r2SCAN+rVV10 run on bare a-HfO2, reaction Hf* + MoF6(g) → [1 Mo in Hf's place, with 2 F adsorbed]* + HfF4(g) at a top Hf atom (originally bonded to 5 O), 1.19 nm² cell (remark: not checked against measurements; one patch of a glass that a learned potential made) finished: reaction energy ΔE of the surface conversion = -3.50 eV
HSE06-D3(BJ)//r2SCAN+rVV10 run on bare a-Al2O3, reaction Al* + TiCl4(g) → [1 Ti in Al's place, with 1 Cl adsorbed]* + AlCl3(g) at a top Al atom (originally bonded to 3 O), 1.11 nm² cell (remark: not checked against measurements; one patch of a glass that a learned potential made) finished: reaction energy ΔE of the surface conversion = -0.69 eV
RPBE//r2SCAN+rVV10 run on In2O3 (bixbyite), (111) surface, no adsorbates, reaction In* + TiCl4(g) → [1 Ti in In's place, with 1 Cl adsorbed]* + InCl3(g) at a top In atom (originally bonded to 5 O), 1.78 nm² cell (remark: not checked against measurements) finished: reaction energy ΔE of the surface conversion = -1.64 eV
r2SCAN+rVV10 run on clean (010)-oriented β-Ga2O3 slab, reaction Ga* + BBr3(g) → [1 B in Ga's place]* + GaBr3(g) at a top Ga atom (originally bonded to 3 O), 1.37 nm² cell (remark: not checked against measurements; the surface is metastable, as it has a lower form) finished: reaction energy ΔE of the surface conversion = -3.02 eV